DFT results

Formula  Method  Remark  Result
non-crystalline aluminum zinc boron oxide (Zn/(Al+Zn+B) = 0.39, B/(Al+Zn+B) = 0.11)  r2SCAN+rVV10  a learned potential made the glass  mass per unit volume 3.805 g/cm^3; Young's modulus of elasticity 109 GPa; mean cationic coordination number ⟨CN⟩ 4.13; avg. bond length 1.829 Å; formation energy -2.57 eV atom⁻¹
a-Fe-B-Co-Al (20 at.% B, 13 at.% Co and 12 at.% Al, balance Fe)  DFT (r2SCAN)  a learned potential made the glass  mass per unit volume 6.794 g/cm^3; mean coordination number 12.2; avg. bond length 2.477 Å; formation energy -0.0374 eV atom⁻¹
non-crystalline Te-Ge-Sn-As (32 at.% Ge, 14 at.% Sn and 11 at.% As, balance Te)  r2SCAN+rVV10  a learned potential made the glass  mass per unit volume 5.665 g/cm^3; Young's modulus of elasticity 30.3 GPa; mean coordination number 3.04; avg. bond length 2.733 Å; formation energy 0.0156 eV atom⁻¹
non-crystalline silicon aluminum phosphorus oxide (Al/(Si+Al+P) = 0.26, P/(Si+Al+P) = 0.06)  r2SCAN+rVV10  a learned potential made the glass  mass per unit volume 2.306 g/cm^3; Young's modulus of elasticity 72.6 GPa; mean cationic coordination number ⟨CN⟩ 4.03; avg. bond length 1.651 Å; formation energy -2.95 eV atom⁻¹
non-crystalline Se-S-Ge (21 at.% S and 15 at.% Ge, balance Se)  r2SCAN+rVV10  a learned potential made the glass  mass per unit volume 3.751 g/cm^3; Young's modulus of elasticity 12.5 GPa; mean coordination number 2.30; avg. bond length 2.320 Å; formation energy -0.0520 eV atom⁻¹
non-crystalline niobium tungsten tellurium oxide (Nb/(Nb+W+Te) = 0.17, W/(Nb+W+Te) = 0.12)  r2SCAN+rVV10  a learned potential made the glass  mass per unit volume 5.657 g/cm^3; Young's modulus of elasticity 53.8 GPa; mean cationic coordination number ⟨CN⟩ 4.52; avg. bond length 1.952 Å; formation energy -1.60 eV atom⁻¹
non-crystalline indium tin germanium silicon oxide (Sn/(In+Sn+Ge+Si) = 0.31, Ge/(In+Sn+Ge+Si) = 0.25, Si/(In+Sn+Ge+Si) = 0.13)  r2SCAN+rVV10  a learned potential made the glass  mass per unit volume 5.638 g/cm^3; Young's modulus of elasticity 98.2 GPa; mean cationic coordination number ⟨CN⟩ 5.25; avg. bond length 1.997 Å; formation energy -1.90 eV atom⁻¹
amorphous Zn53Ga40In7 oxide  r2SCAN+rVV10  a learned potential made the glass  mass per unit volume 5.453 g/cm^3; Young's modulus of elasticity 98.9 GPa; mean cationic coordination number ⟨CN⟩ 4.38; avg. bond length 1.956 Å; formation energy -1.77 eV atom⁻¹